DFT results

Crystal & Case & Functional & Remark & IR band intensity per simulation cell (electric field along the surface normal) [km/mol] \\
\hline
α-cristobalite SiO2(101) with 4.9 single silanols per nm² & band of the antisymmetric deformation of CH3 bonded to Si (6 modes per cell) at the reacting site before the step O-SiMe3* + InMe3 → O-InMe2* + SiMe4 (earlier: SiMe3(NMe2) binds at O-H and loses NMe2 as HNMe2), 1.6 nm² cell & r2SCAN+rVV10 & not checked against measurements & 9.0 \\